We ran ωB97M-V/SMD//B3LYP-D4 on Si(NH2)3(NHCH3) + H2O → CH3(NH2) + Si(OH)(NH2)3 (in water) (undissociated molecules at 1 mol/L in pure water, no explicit solvent) (remark: checked against only a few measurements) and found that its Gibbs free energy of reaction at 25 °C is -56.9 kJ/mol and its ΔE_rxn (electronic) is -47.4 kJ/mol.
We ran r2SCAN molecular dynamics on the recoil ejection of Cu from the surface of bare Cu(110) (kick 25° from the outward normal at a random open azimuth to the Cu atom, which has 7 Cu-Cu bonds to the surface and is outermost, 0.72 nm² cell at 0 K, one trajectory after a recoil of 6.516 eV) and found that its restoring force on Cu at 130.84 fs is 0.70 eV/Å and its restoring force on Cu at 167.59 fs is 0.43 eV/Å.
We ran rev-vdW-DF2 on Hf-site Mn in free-standing 1T-HfSe2 single layer (remark: not checked against measurements) and found that its formation energy when neutral (from α-Mn and hcp Hf) is 3.13 eV.
We ran ωB97X-D3(BJ) on gaseous SnMe3(OSiMe3) (name: trimethyl(trimethylsiloxo)tin) and found that its zero-point vibrational energy is 6.115 eV.
We ran optB88-vdW//rev-vdW-DF2 on the bond-breaking step HCOOH* → COOH* + hydrogen adatom on rhodium (111) with a preadsorbed CO density of 9.9 nm⁻² (1.01 nm² cell) (remark: the same calculation in rev-vdW-DF2 missed its lab check on clean surfaces' barriers) and found that its activation barrier relative to the adsorbed reactant is 1.30 eV, its reverse barrier height, E_b,rev, from products at infinite separation on the surface is 0.83 eV and its E_TS − E(gas-phase reactant) is 0.33 eV.
We ran scalar-relativistic r2SCAN on an isolated pair of neutral S and Se atoms (lowest electronic state found, spin-unrestricted) and found that its number of unpaired electrons (n_α − n_β) at r = 0.5 Å is 4, its number of unpaired electrons (n_α − n_β) at r = 0.6 Å is 2, its number of unpaired electrons (n_α − n_β) at r = 0.7 Å is 2, its number of unpaired electrons (n_α − n_β) at r = 0.8 Å is 2, its number of unpaired electrons (n_α − n_β) at r = 0.9 Å is 2 and its number of unpaired electrons (n_α − n_β) at r = 1 Å is 2.
We ran r2SCAN+rVV10 on the etch step (*O)2Si(OH)2 + HI(g) → (*O)2SiI(OH) + H2O(g) (HI replacing OH) on silanol-terminated alpha-quartz SiO2 (0001) surface, 9.7 OH nm⁻², all geminal (1.44 nm² cell) and found that its zero-point energy change upon adsorption prior to reaction is 0.03 eV and its zero-point correction to ΔE_r, non-interacting reactants to non-interacting products is 0.05 eV.
When gaseous V(O)H3 (name: trihydridooxovanadium) is calculated with CCSD(T)//ωB97X-D3(BJ) (remark: not checked against measurements; a large triples correction; lacks the spin-orbit correction), the adiabatic IE with rearrangement upon ionization is 7.82 eV.
We ran DFT (r2SCAN) on an In atom (neighbours O at 2.12, 2.17, 2.20, 2.24, 2.26 and 2.34 Å; nearest metal Zn at 3.09 Å; 5.13 Å from the defect) at an O vacancy (charge +1; the missing O was bonded to 3 In; nearest metals In at 2.1 Å, In at 2.5 Å, In at 2.6 Å, In at 3.1 Å and In at 3.3 Å) in amorphous In-Zn oxide (In:Zn = 5:1) (remark: a learned potential made the glass; it may ionize in a larger cell; this form is never the stable one in HSE06) and found that its N_s↑ − N_s↓ in the atom's PAW sphere is 0.009 electrons, its p-electron spin moment of the atom within its PAW sphere is 0.002 electrons and its local d spin magnetization in the PAW sphere is 0.000 electrons.
When an adlayer of atomic Ir on Ir(211) (1.09 nm² cell) is calculated with rev-vdW-DF2 (remark: not checked against measurements), the average formation energy per adsorbate at a coverage of 0.9 nm⁻², relative to bulk Ir is 0.52 eV, the average formation energy per adsorbate at a coverage of 5.5 nm⁻², relative to bulk Ir is 0.03 eV, the average formation energy per adsorbate at a coverage of 11.0 nm⁻², relative to bulk Ir is 0.04 eV, the average formation energy per adsorbate at a coverage of 16.4 nm⁻², relative to bulk Ir is 0.03 eV and the average formation energy per adsorbate at a coverage of 18.3 nm⁻², relative to bulk Ir is 0.28 eV.
When the gas-phase dissociative ionization e⁻ + IrCp(CO)(NCMe) → Ir(CO)(NCMe)⁺ + Cp + 2 e⁻ (NCMe: acetonitrile) is calculated with PBE0-D3(BJ)//ωB97X-D3(BJ) (remark: not checked against measurements), the 0 K thermochemical threshold energy is 10.34 eV.
When an O atom (bonded to 1 In, 2 Ga and 1 Zn; to 1 In, 1 Ga and 1 Zn without the defect; 3.26 Å from the defect) at interstitial H (charge -1; as a hydroxyl; nearest metals Ga at 2.4 Å, In at 2.7 Å, Ga at 2.7 Å, In at 2.9 Å and Ga at 3.2 Å) in a-InGaZnO4 (cooling rate 3 K/ps) is calculated with DFT (r2SCAN) (remark: such values missed their lab check; a learned potential made the glass; it may ionize in a larger cell; metals trap two of the electrons, and in HSE06 such forms are almost never as stable as charge +1), the ¹⁷O quadrupolar coupling constant C_Q is -3.66 MHz and the asymmetry η_Q of the quadrupole coupling tensor is 0.68.
When an isolated N⁰–Ag⁰ atom pair (lowest electronic state found) is calculated with scalar-relativistic r2SCAN, the ΔE from the lowest to the next-lowest electronic configuration found at R = 1.4 Å is 0.92 eV.
We ran r2SCAN with half a core hole on an O atom (neighbours Ga at 1.85 Å (which has 4 O), Ga at 1.87 Å (4 O), Zn at 1.99 Å (3 O); 2.55 Å from the defect) at an O vacancy (charge 0; the missing O was bonded to 1 In, 2 Ga and 1 Zn; nearest metals In at 1.4 Å, Ga at 1.8 Å, Zn at 2.5 Å, Ga at 2.5 Å and Ga at 3.5 Å) in amorphous InGaZnO_x (In/Ga/Zn molar ratio 1/2/1) (remark: such values missed their lab check; a learned potential made the glass) and found that its O K-edge XANES onset shift (same atom, with defect minus without) is -0.20 eV and its O K-edge XANES centroid shift (same atom, with defect minus without) is 0.00 eV.
We ran DFT (PBEsol) on Au/GaN(10-10) (single adatom, bare surface) (remark: the same calculation in r2SCAN+rVV10 missed its lab check on barriers) and found that its lowest hopping diffusion barrier is 0.453 eV and its second-lowest directional hopping barrier for surface diffusion is 0.719 eV.
When one HCl molecule in a-C:H with a hydrogen content of 36 at.% (simulation cell C96H54) is calculated with transition-state theory on r2SCAN+rVV10 (remark: not checked against measurements; the glass is a bond-switching model; for the intact gas, which may also react with the glass; uncertain by an order of magnitude or more; a real film may be far more permeable; in some cells a lower path may be missing), the dilute-gas permeability at 200 °C (log10 of the value in mol/(m s Pa), median of 5 cells) is -39.3 and the dilute-gas permeability at 400 °C (log10 of the value in mol/(m s Pa), median of 5 cells) is -32.1.
When the intermediate in the aqueous cleavage of the Si-C bond of Si(OH)F2-CH3 (a cluster model of a low-k organosilicate) by OH⁻ (3 further explicit waters, etchant at 1 mol/L, associative path; at this point: adduct) is calculated with B3LYP-D4/C-PCM, the interatomic distance r(Si-C) for the bond to the departing group is 1.872 Å.
When an O atom (bonded to 3 In; 3.35 Å from the defect) at an O vacancy holding one H (charge -1; as H on metal; the missing O was bonded to 3 In and 1 Ga; nearest metals Ga at 1.6 Å, In at 2.3 Å, In at 2.6 Å, In at 3.0 Å and In at 3.6 Å) in amorphous In-Ga oxide (In:Ga = 3:1) is calculated with DFT (r2SCAN) (remark: such values missed their lab check; a learned potential made the glass; it may ionize in a larger cell; metals trap two of the electrons, and in HSE06 such forms are almost never as stable as charge +1), the ¹⁷O quadrupolar coupling constant C_Q is 3.92 MHz and the asymmetry η_Q of the quadrupole coupling tensor is 0.77.
We ran ωB97M-V//r2SCAN+rVV10 on the reaction Hf* + 4 F* + 4 Sn(acac)2(g) → Hf vacancy + Hf(acac)4(g) + 4 SnF(acac)(g) at a top Hf atom (originally bonded to already come out onto the surface, 6.3 Å from its site, and has 6 F) on fluorinated m-HfO2(-111) with 18.3 F/nm² (in a rebuilt form of the surface, 1.31 nm² cell) (remark: r2SCAN+rVV10 missed its lab check on which materials etch; the surface has many rebuilt forms, and lower ones may exist; the surface is metastable, as it has a lower form) and found that its overall reaction energy per removed atom is 1.92 eV.
When an O atom (neighbours Ga at 1.84 Å (which has 4 O), Zn at 1.90 Å (3 O), Zn at 2.13 Å (4 O), In at 2.37 Å (6 O); 3.01 Å from the defect) at an O vacancy (charge +2; the missing O was bonded to 1 In, 1 Ga and 1 Zn; nearest metals Zn at 2.4 Å, In at 2.9 Å, Ga at 3.2 Å, Ga at 3.3 Å and Ga at 3.4 Å) in amorphous In-Ga-Zn oxide (In:Ga:Zn = 1:3:2) is calculated with DFT (r2SCAN) (remark: such values missed their lab check; a learned potential made the glass), the ¹⁷O quadrupolar coupling constant C_Q is -3.88 MHz and the asymmetry η_Q of the quadrupole coupling tensor is 0.69.
We ran transition-state theory on optB88-vdW//r2SCAN+rVV10 on the reaction SiMe2Cl2 → SiC2H6* + Cl* + Cl* (in which further bonds part too; SiMe2Cl2 = dichlorodimethylsilane) on bare W(110) surface (1.13 nm² cell, gas at 10 Pa) (remark: r2SCAN+rVV10 missed its lab check on sticking probabilities; other bonds change too) and found that its log10 of the back-reaction rate constant in s⁻¹ at 250 °C is -12.1.
When an isolated In adatom on Al(111) (unreacted with the surface) is calculated with RPBE (remark: the same calculation in r2SCAN+rVV10 missed its lab check), the binding energy relative to the free atom (positive = bound) is 1.91 eV.
We ran transition-state theory on r2SCAN+rVV10 on the reaction Mo(NMe2)4 → C8H23MoN4* + H* (by C-H scission; Mo(NMe2)4 = tetrakis(dimethylamido)molybdenum) on bare Mo(110) surface (1.12 nm² cell, gas at 10 Pa) (remark: this method missed its lab check on sticking probabilities; other bonds change too; with estimated vibrations) and found that its log10 of the back-reaction rate constant in s⁻¹ at 250 °C is -4.7 and its log10 of the reactive uptake coefficient at 250 °C is 0.0.
We ran DFT (PBEsol) on Sr-substituted ZnO in the rocksalt structure (Sr cation-site fraction 8.33%) (stress-free, one quasi-random Zn44Sr4O48 cell) (remark: not checked against measurements) and found that its unit-cell dimension a is 4.364 Å.
When the reaction O-Hf(NMe2)3* → O-Hf(NMe2)(NMeCH2)* + HNMe2 (hydrogen transfer between ligands; following O-H* + Hf(NMe2)4 → O-Hf(NMe2)3* + HNMe2; the grafted Hf is bonded to two O of the surface) on hydroxylated m-HfO2(-111) with 2.3 terminal and 2.3 bridging OH groups per nm² (1.31 nm² cell) is calculated with HSE06-D3(BJ)//r2SCAN+rVV10 (remark: not checked against measurements), the reaction energy including product desorption is 2.31 eV, the reaction energy to the adsorbed products, before desorption is 1.05 eV and the energy needed to release the adsorbed product into the gas phase is 1.26 eV.
We ran r2SCAN+rVV10 on zinc- and silicon-codoped wurtzite AlN, with 16.7% and 16.7% of cation sites occupied, respectively ((0001) film at +2% biaxial strain, one quasi-random Al32Zn8Si8N48 cell, single domain) and found that its electronic (clamped-ion) part of the piezoelectric coefficient e33 is -0.46 C m⁻², its ionic contribution to the piezoelectric coefficient e33 is 2.01 C m⁻² and its unrelaxed-ion elastic constant C33 is 454 GPa.
When the gas-phase dissociation GeF(OH)3 → Ge(OH)3 + F is calculated with r2SCAN-D4//ωB97X-D3(BJ) (remark: not checked against measurements), the dissociation energy at 0 K is 5.34 eV.
When an O atom (bonded to 3 In and 1 Zn; 3.02 Å from the defect) at an O vacancy (charge 0; the missing O was bonded to 2 In and 1 Ga; nearest metals Ga at 1.6 Å, In at 1.9 Å, In at 2.6 Å, In at 3.5 Å and In at 3.7 Å) in amorphous InGaZnO_x (In/Ga/Zn molar ratio 3/1/1) is calculated with DFT (r2SCAN) (remark: not checked against measurements; a learned potential made the glass; it may ionize in a larger cell; with the core hole its sign may differ), the initial-state O 1s core-level binding energy shift relative to the O average in the defect-free film is -0.44 eV and the O 1s binding energy shift without final-state effects, relative to the same atom in the absence of the defect is -0.04 eV.
We ran ωB97M-V//ωB97X-D3(BJ) on the gas-phase dissociation HfCpBr2⁺ → HfCpBr + Br⁺ (remark: not checked against measurements; a ground state's spin is unsure; spin-contaminated) and found that its 0 K dissociation energy is 9.46 eV.
When SiH3(NMe2) adsorbed on bare rutile TiO2(110) (coverage 0.87 per nm², reacted: its Si on 2 O, rearranged, and in the adsorbate 1 Si-H bond opened and 1 N-H bond formed) is calculated with r2SCAN+rVV10 (remark: not checked against measurements; electrons probably enter the slab's conduction band, so it's sensitive to the cell and method; depends on the slab's thickness; other products may be lower), the reactive adsorption energy from the gas (negative if exothermic) is -2.16 eV.
When thermal ALD of RuSi on Ru/Si-terminated CsCl-type RuSi(110) from Ru(C6H6)(chd), then SiHCl3, then H2 (doses: 10 Pa for 2 s then 100 Pa for 10 s then 100 Pa for 10 s, with 5 s purges, chd: 1,3-cyclohexadiene) is calculated with a mean-field microkinetic model on optB88-vdW//rev-vdW-DF2 (worse than guessing on published processes) (remark: this model missed its lab check; growth from the precursor alone may be false; the model has no sink for the precursor's carbon, so any that stays limits growth; some by-products' volatility is assumed; no growth of RuSi; that may be false, as this functional puts deposition too far uphill), the net areal density of Ru atoms added per cycle at 100 °C is 0.00 atoms/nm² and the net areal density of Si atoms added per cycle at 100 °C is 0.00 atoms/nm².
We ran ωB97M-V//PBE0-D3(BJ) on the gas-phase reaction SiH3(NsBu2) + H2O → SiH2(NsBu2)(OH) + H2 (remark: not checked against measurements; the barrier from the reactants' complex may be much higher) and found that its one-step activation enthalpy at 298 K relative to the separated reactants is 131.3 kJ/mol, its one-step free-energy barrier at T = 298 K and p = 1 bar, measured from the isolated reactants is 180 kJ/mol, its one-step free-energy barrier at T = 500 K and p = 1 bar, measured from the isolated reactants is 214 kJ/mol and its one-step free-energy barrier at T = 700 K and p = 1 bar, measured from the isolated reactants is 248 kJ/mol.